DFT results

According to HSE06 on r2SCAN geometries, an O atom (bonded to 3 In; 3.76 Å from the defect) at an O vacancy holding one H (charge +1; as H on metal; the missing O was bonded to 4 In; nearest metals In at 2.1 Å, In at 2.2 Å, In at 2.3 Å, In at 3.0 Å and Ga at 3.3 Å) in amorphous InGaO_x (In/Ga = 3/1) (remark: such values missed their lab check; a learned potential made the glass) has a NQCC C_Q for ¹⁷O of 3.78 MHz.
According to HSE06 hybrid DFT, V_O + F near the interface of a-Al₂O₃ on a-In₃GaZn₂O₈ (0.4 Å into the amorphous In3GaZn2O8 from interface 1) (remark: one site in one model; a lower structure may be missing; not checked against measurements) has a reaction energy of passivation with F₂ as the atomic reservoir, EF at midgap of amorphous In₃GaZn₂O₈ (negative if exothermic) of -2.56 eV and an energy change on passivation from HF, evolving 1/2 H₂, with the Fermi level at midgap of amorphous In₃GaZn₂O₈ (exothermic < 0) of 0.34 eV.